* ZrTaSnS6 in P3m1: HSE12s+SOC calculated band gap 0.00 eV
* Ga₂AlP₂As in No. 8, +1.6% axial strain along [100] at fixed cross-section: r²SCAN (remark: without LO-TO splitting) top optical phonon 427 cm-1
* Hf₃MoRu₂ in No. 123: HSE12s volume 17.2 Å³/atom
* Sr₃Co₂O₆ in No. 139: PBEsol (remark: without LO-TO splitting) top optical phonon 566 cm-1
* ScIn₃Se₆ in No. 146: r²SCAN (remark: doubtful: two programs disagree under PBEsol) mean electron mass 0.11 m_e
* KNa₃C₄N₄ in No. 6: r²SCAN energy of formation -0.29 eV/atom
* Ag₃Al in No. 221: r²SCAN phonon-limited resistivity at 300 K 6.3 μΩ cm; vs measured: Ag3Al (P4332): resistivity = 36.4 μΩ cm (298 K, printed as conductivity)
* Mg₃ZrPt₄ in No. 229: PET-OMat-S (machine-learned potential) lowest optical phonon at the zone centre (negative if imaginary) 44.76 cm⁻¹